First-principles data

[r2SCAN+rVV10] KAsSeS in Cc: b-axis hole effective mass = 1.1 mₑ, mh* along c = 1.3 mₑ, mh* (⊥ bc plane) = 32 mₑ
[DFT-r2SCAN] Mg2Pt2Al intermetallic in Immm: mean atomic volume = 17.2 Å3/atom
[DFT-r2SCAN] SrRhPdGe2 in I-4m2: magnitude of the Ge quadrupole coupling constant = 28.4 MHz, maximum germanium nuclear quadrupole resonance (NQR) frequency = 4.47 MHz
[DFT-r2SCAN] TiMn2Pt3 in Cmmm: average Bader volume of Ti = 9.4 Å^3, average Bader volume of Mn = 10.5 Å^3, average Bader volume of Pt = 19.8 Å^3